| Crystal | Symmetry | Case | Method | E_strain [meV per atom] | Average in-plane normal stress (+ tensile, − compressive) [GPa] |
|---|---|---|---|---|---|
| monoclinic Sn2Si3 | Cm | (001)-plane biaxial strain: -1% | PET-OMat-S (machine-learned potential) | 1.632 | -1.025 |